DFT results

compound, case, method, ²⁷Al quadrupolar coupling constant [MHz], spin density integrated over the atom's Voronoi cell [electrons]
2H-AlN, "Ti(Al)-Hf(Al) associate, charge +1, spin 1/2, about Cs symmetry, nucleus: Al with 4 N at 1.87 to 1.90 Å, 3.17 Å from the atom with the most spin, mean of 2 alike", DD-PBE0 on HSE06 geometries, 2.11, 0.003